When the gas-phase dissociation Rh(CO)(CNMe)⁻ → Rh(CNMe)⁻ + CO (CNMe: methyl isocyanide) is calculated with ωB97M-V//ωB97X-D3(BJ) (remark: not checked against measurements; unsure, as CCSD(T) disagrees), the dissociation energy D_0 is 2.33 eV.

When erbium-doped AlN, rocksalt phase, doping level 8.33% of cation sites (cell and ions relaxed to zero stress, single Al₄₄Er₄N₄₈ SQS cell) is calculated with PBEsol (remark: the same calculation in r2SCAN+rVV10 missed its lab check), the relative energy (wurtzite phase = 0) is 235.0 meV per formula unit.

We ran r2SCAN+rVV10//rev-vdW-DF2 on an adlayer of tmeda on Al/Co-terminated CoAl(110) (1.6 nm² cell, tmeda: tetramethylethylenediamine) (remark: not checked against measurements; the slab's lower magnetic state isn't used) and found that its average E_ads at 0.6 adsorbates/nm², negative for exothermic adsorption is -1.51 eV, its average E_ads at 1.3 adsorbates/nm², negative for exothermic adsorption is -1.36 eV and its average E_ads at 1.9 adsorbates/nm², negative for exothermic adsorption is -1.15 eV.

When the gas-phase reaction MoO2Br2 + Si(OH)(CH3)(OSiH3)2 → MoO2(OSi(CH3)(OSiH3)2)Br + HBr (second reactant: a molecular model of a silanol beside a methyl; surface modeled: a low-k organosilicate) is calculated with r2SCAN-D4//ωB97X-D3(BJ) (remark: not checked against measurements), the enthalpy of activation at 298 K (singlet pathway, from separated reactants) is 16.7 kJ mol⁻¹.

We ran r2SCAN on r2SCAN+rVV10 geometries on the reaction Si-O + H2O → Si-OH + H-O of one molecule with one Si-O bond in x = 1.5 composition of a-SiOₓ modeled by Si₄₄O₆₆ (single typical site: bond length 1.64 Å, Si under attack with 4 O neighbors, departing O with 2 Si neighbors and a bond angle of 124°) (remark: the same calculation in r2SCAN+rVV10 missed its lab check on reaction energies; the glass is a bond-switching model) and found that its reaction energy relative to the gas-phase molecule and the pristine glass (negative = exothermic) is 0.84 eV.

When an O atom (neighbours Ga at 1.87 Å (which has 4 O), Zn at 1.92 Å (3 O), Zn at 2.08 Å (4 O), Zn at 2.19 Å (5 O)) in InGaZnO₄ (amorphous) (pristine structure from quench run 8) is calculated with HSE06 ΔSCF on r2SCAN geometries (remark: not checked against measurements; a learned potential made the glass), the O 1s core-level shift (CLS) from the mean O binding energy in the pristine film is 0.35 eV.

When a N–vacancy defect pair (N_As–Va_Ga) in zinc-blende gallium(III) arsenide (charge -1, spin 1, about Cs symmetry, nucleus: Ga with 4 As at 2.44 to 2.47 Å, 2.44 Å from the atom with the most spin, mean of 2 alike) is calculated with HSE06 (remark: the isotropic part lacks core polarization), the ⁶⁹Ga isotropic hyperfine coupling is -24.3 MHz and the dipolar hyperfine coupling T(⁶⁹Ga) (A∥ = A_iso + 2T) is 1.85 MHz.

We ran RPBE on r2SCAN+rVV10 geometries on a shorted capacitor of wurtzite GaN (0001) between B-ended TiB2(0001) electrodes (8 cation planes thick, AlB2-type TiB2 strained to fit the film, abrupt single-domain model) (remark: the same calculation in r2SCAN+rVV10 missed its lab check; the electrode is strained by up to 5.2%; carriers spilled into the film in r2SCAN+rVV10, so barriers and fields reflect a pinned band edge, not the interface; includes any change in the interface's bonding) and found that its n-type SBH difference between polarization states (away from minus toward the electrode) is -1.36 eV.